formula & space group & theory & Ta–neighbour distance averaged over the 8 closest atoms [angstrom] \\
\hline
LiAgTa₂Te₆ & C2/m & GGA-PBEsol & 2.891 \\
TaTiCo₆Al₄ & Pmm2 & GGA-PBE & 2.547 \\